First-principles data

Calculations on CaCo2O4 (space group P21/m) with r2SCAN+rVV10 yield a theoretical density of 4.99 g/cm3, a formation energy ΔEcp relative to the most competing phases of -39 meV atom⁻¹ and a cohesive energy of the solid of 5.36 eV atom⁻¹.
Calculations on Fe2GaLiO8Rh2 (space group P212121) with r2SCAN+U yield a theoretical density of 5.94 g/cm3 and a formation energy ΔEcp relative to the most competing phases of 7 meV atom⁻¹.